Computed values

compound & symmetry & system & method & result \\
\hline
rhombohedral Ta₂W₃S₉Se & R3m & - & BEEF-vdW & density of states within about 0.4 eV of the Fermi level 0.280 states/eV per atom \\
trigonal Ta₂Sn₂S₇Se & P3m1 & - & r2SCAN+D3(BJ) & density of states within about 0.4 eV of the Fermi level 0.289 states/eV per atom \\
tetragonal PdNi₂Sn & P4/mmm & In at the Sn position, 25% In substitution & GGA-PBEsol & density of states within about 0.4 eV of the Fermi level 0.928 states/eV per atom \\
fcc Ir & Fm-3m & - & MVS & density of states within about 0.4 eV of the Fermi level 0.843 states/eV per atom \\
orthorhombic CaPtNiGe₂ & F222 & - & GGA-PBEsol & density of states within about 0.4 eV of the Fermi level 0.606 states/eV per atom \\
Ca2Pt3PdSi4 & C222 & neutral Pt vacancy (5-fold site), 30-atom cell & optB88-vdW & density of states within about 0.4 eV of the Fermi level 0.439 states/eV per atom \\
tetragonal TiNbPt₆ & P4/mmm & - & GGA-PBEsol & density of states within about 0.4 eV of the Fermi level 1.057 states/eV per atom \\
tetragonal CuTi₂Te₄ & I4₁/amd & Cr at the Cu position, 1 out of 4 & GGA-PBEsol & density of states within about 0.4 eV of the Fermi level 0.670 states/eV per atom; spin polarisation near the Fermi level 39.71 %; net spin moment of the cell 8.036 μB; largest spin moment on one atom 3.570 μB \\
LaCoC & P42/mmc & Gd substituting for La, 1 in 8 & PBEsol+SOC & density of states within about 0.4 eV of the Fermi level 0.717 states/eV per atom; net spin moment of the cell 7.011 μB; largest spin moment on one atom 6.747 μB; largest orbital moment on one atom, in size 0.026 μB \\
monoclinic Ta₂WTeS₅ & Cm & - & SG4 & density of states within about 0.4 eV of the Fermi level 0.272 states/eV per atom \\
triclinic Ta₇VC₈ & P1̄ & B at the C position (site 4 of 4), 1 out of 16 & HSE & density of states within about 0.4 eV of the Fermi level 0.278 states/eV per atom \\
hexagonal BaNi₂Si & P6₃/mmc & - & GGA-PBEsol & density of states within about 0.4 eV of the Fermi level 0.691 states/eV per atom \\